Calculated properties

## the reaction W(CO)6(g) + 6 O3(g) → W(s) + 6 CO2(g) + 6 O2(g)
CCSD(T) with measured sublimation enthalpies results
change in enthalpy on reaction, ΔH, at 298 K: -23.91 eV

## reaction Ru(Me-amd)2(CO)2(g) + 3/2 SiH4(g) → Ru(s) + 3/2 SiH3N(C(CH3)(NCH3))(CH3)(g) + 1/2 C2H6(g) + CH2NH(g) + 2 CO(g), Me-amd: N,N'-dimethylacetamidinate
CCSD(T) with measured sublimation enthalpies results
change in enthalpy on reaction, ΔH, at 298 K: 0.61 eV

## reaction MoO2Br2(g) + 3 SiCl4(g) + 8 H2(g) → MoSi2(s) + SiBr2(g) + 12 HCl(g) + 2 H2O(g)
ωB97M-V with measured sublimation enthalpies and rev-vdW-DF2's formation energy of the solid results
remark: this method missed its lab check
change in enthalpy on reaction, ΔH, at 298 K: 6.69 eV

## reaction Rh(cod)Cp(g) + 5/4 CH3OH(g) → Rh(s) + 13/8 cod(g) + 5/4 HCHO(g), cod: 1,5-cyclooctadiene
CCSD(T) with measured sublimation enthalpies results
change in enthalpy on reaction, ΔH, at 298 K: 0.80 eV

## reaction Ir(EtCp)(chd)(g) + 4.633 N2H4(g) → Ir(s) + 139/15 HCN(g) + 17/3 H2(g) + 56/15 CH4(g), chd: 1,3-cyclohexadiene
ωB97M-V with measured sublimation enthalpies results
remark: this method missed its lab check
change in enthalpy on reaction, ΔH, at 298 K: 4.29 eV

## reaction of one gaseous PtF₆ with one gaseous Al(CH₃)₃ to give solid platinum plus one gaseous AlF₃ and 3 gaseous CH₃F
ωB97M(2) with measured sublimation enthalpies results
remark: the same calculation in ωB97M-V missed its lab check
change in enthalpy on reaction, ΔH, at 298 K: -12.88 eV

## the reaction Ti(N(CH3)2)3Cp(g) + 2 SiH3Cl(g) → TiSi(s) + 3 CH3NCH2(g) + SiCl2(g) + 5/2 C2H4(g) + 2 H2(g)
ωB97M-V with measured sublimation enthalpies and rev-vdW-DF2's formation energy of the solid results
remark: this method missed its lab check
change in enthalpy on reaction, ΔH, at 298 K: 4.42 eV

## the reaction Mo(CH2CHCHCH2)3(g) + 2 (CH3)3CNH2(g) → Mo(s) + 2 CH3C(CH2)CH3(g) + 4 CH3CHCH2(g) + N2(g)
CCSD(T) with measured sublimation enthalpies results
change in enthalpy on reaction, ΔH, at 298 K: -0.70 eV

## reaction 5 AlH3(N(CH3)3)(g) + 2 NiCp(NO)(g) → Ni2Al3(s) + 2 AlCp(g) + 5 N(CH3)3(g) + 5/2 H2(g) + 2 NH3(g) + 2 H2O(g)
ωB97M(2) with measured sublimation enthalpies and rev-vdW-DF2's formation energy of the solid results
remark: the same calculation in ωB97M-V missed its lab check
change in enthalpy on reaction, ΔH, at 298 K: -6.44 eV

## reaction Cu(hfac)2(g) + N2H4(g) → Cu(s) + 2 Hhfac(g) + NHNH(g), Hhfac: hexafluoroacetylacetone (enol), hfac: hexafluoroacetylacetonate
ωB97M(2) with measured sublimation enthalpies results
remark: the same calculation in ωB97M-V missed its lab check
change in enthalpy on reaction, ΔH, at 298 K: 0.39 eV

## reaction Co(iPr-amd)2(g) + 2/3 Si3H8(g) → CoSi2(s) + 2 HiPr-amd(g) + 5/3 H2(g), HiPr-amd: N,N'-diisopropylacetamidine, iPr-amd: N,N'-diisopropylacetamidinate
ωB97M(2) with measured sublimation enthalpies and rev-vdW-DF2's formation energy of the solid results
remark: the same calculation in ωB97M-V missed its lab check
change in enthalpy on reaction, ΔH, at 298 K: -2.96 eV